compound & space group & system & functional & remark & highest spin moment of any atom [μB] & observed \\
\hline
rutile MnF2 & - & - & r2SCAN+rVV10 & - & 4.601 & ordered moment 5 μB (rutile, for Mn) \\
Co3Se4 & - & (001) film, about 11 Å thick & DFT (LDA) & doubtful & 0.001 & - \\
SnGeS4 & I41/a & Sb substituting for Ge, 1 in 10 & PBE0 & - & 0.127 & - \\
Heusler MnCo2Si & - & - & DFT (LDA) & - & 2.841 & ordered moment 3.57 μB (Heusler, for Mn) \\
cubic RbCdF3 & Pm-3m & neutral Cd vacancy, 40-atom cell & DFT-PBEsol & - & 0.000 & - \\
VTiO3 & R-3 & - & DFT-PBE & not the ground state & 1.406 & - \\
SnCuF6 & P-1 & - & DFT-PBEsol & - & 0.742 & - \\
MnCs2F6 & Fm-3m & - & DFT-r2SCAN & - & 2.773 & - \\
Ni20B6Sn3 & Fm-3m & neutral nickel-site vacancy (VNi) (14-fold site), calculated in a cell of 29 atoms & DFT-PBEsol & - & 0.000 & - \\
CuCoFe2(110) & Pmmm & thickness t = 4.0 Å & DFT (LDA) & - & 2.465 & - \\
1T-MnLi2O2 & - & - & revPBE & - & 4.342 & - \\
ordered Hf0.5Zr0.5O2 & P-4m2 & neutral zirconium-site vacancy (VZr), 24-atom supercell at +2.4% (001) epitaxial strain & DFT-PBE & doubtful & 0.612 & - \\